compound & symmetry & case & observed & theory & result \\
\hline
Al$_5$GaP$_4$Sb$_2$ & Cm, #8 & using the GaAl$_5$P$_4$As$_2$ cell parameters & - & PBEsol & computed direct band gap 0.564 eV \\
Mg$_3$Pd$_{12}$W & P4/mmm, #123 & under 3 GPa pressure & - & EAM (force field) & V/N 15.7 Å³ per atom \\
rhombohedral perovskite potassium niobate & - & - & - & HSE06 & computed direct band gap 4.877 eV \\
Al & Pm-3n & - & Al (Fm-3m): density = 2.7 g/cm³ (cast) & r²SCAN & crystal density 2.739 g/cm³; mean distance to the closest neighbouring atom 2.613 Å; unit-cell parameter a 5.077 Å; average Al-site bond length (first coordination sphere) 2.925 Å \\
Al$_6$As$_5$BP$_2$ & Imm2, #44 & - & - & r²SCAN & V/N 20.8 Å³ per atom \\
NbS$_5$Te$_3$W$_3$ & P3m1, #156 & +3% biaxial strain in (0001), no Poisson relaxation & - & HSE06+D3(BJ) & average DOS within approximately ±0.4 eV of the Fermi level 0.192 states/eV per atom \\
Au$_8$Cu$_2$Mn & C2/m, #12 & (100) in-plane biaxial strain of -1.5% & - & PBEsol & V/N 15.7 Å³ per atom \\
Co$_3$Fe$_2$Ni$_2$Pt & Cmmm, #65 & - & - & r²SCAN & magnetic moment 1.65 μ_B/atom \\